When a C–Si defect pair (CO–SiHf) in monoclinic HfO2 (P2_1/c, monoclinic) (O site with 3 Hf ligands, mean bond length 2.08 Å, net spin moment 1 μB when the charge is +3 and 0 μB when it is +2) is calculated with r²SCAN (remark: it has rearranged away from the named sites; such values missed their lab check), the PL FWHM (0 K, electron capture, initial charge +3) is 0.54 eV.